First-principles data

MACE-MPA-0 (machine-learned potential) run on ZrCaSiGeO7 [P1] finished: K_0 = 128 GPa
DFT-r2SCAN run on Pd3TlH [Pm-3m], Pb substituting for Tl, 1 in 7 (remark: doubtful: the average over energy may be far from the value at the Fermi level itself, and can even change the other way) finished: DOS near E_F (about ±0.4 eV) = 0.131 states/eV per atom
HSE06+D3 run on Au2MgF8 [C2/m], two-dimensional structure, 2-layer-thick film finished: computed band-gap energy = 4.01 eV
r2SCAN+rVV10 run on SiSb2Te4 [R-3m], two-dimensional structure, thickness 1 layer finished: cleavage energy E_cl = 0.32 J m⁻²
DFT-r2SCAN run on ordered Ge0.5SiSn0.5C [P63mc] finished: DOS near E_F (about ±0.4 eV) = 0.122 states/eV per atom
DFT-r2SCAN run on InGa5P2As4 [Cm], neutral In-on-Ga antisite (site 2 of 5), 36-atom cell, from the pure elements finished: formation energy E_f = 0.28 eV
r2SCAN+D3(BJ)-ATM run on ordered Mg0.2Zn0.8 [C2/m], V_{Zn}^0, 30-site supercell, μ_Zn at the Zn-rich limit (remark: doubtful) finished: formation energy E_f = 0.47 eV
HSE12s run on MoTa2Se4Te2 [P3m1], V_{Se}^0 (site 1 of 4), 36-atom host supercell (remark: doubtful: the cells may differ in a second way, such as a distortion that only some of them made, so their differences needn't come from the stated change) finished: DOS near E_F (about ±0.4 eV) = 0.328 states/eV per atom
PET-MAD-S 1.6 (machine-learned potential) run on CuPt2W [P4/mmm] finished: K_0 = 212 GPa
DFT-HSE06 run on In2Al2P3As [Fmm2], neutral As-on-In antisite, 32-atom cell, from the pure elements (remark: doubtful: it includes the strain energy of another functional's geometry) finished: formation energy E_f = 2.25 eV
r2SCAN+D3(BJ) run on SiAsS [P-1], two-dimensional structure, thickness 1 layer finished: computed band-gap energy = 2.08 eV
PET-OMat-S (machine-learned potential) run on Co5MoCr2 [Cmmm] finished: K_0 = 218 GPa